Computed values

Q: What does r2SCAN meta-GGA give for cubic MnRhCoGe in F-43m (+1% strain applied along the [111] axis)?
A: The calculated electronic band gap is 0.0 eV.

Q: What does r²SCANh give for KBiSSe in R3m (R3m order with 33% unlike pairs)?
A: The calculated electronic band gap is 2.1 eV.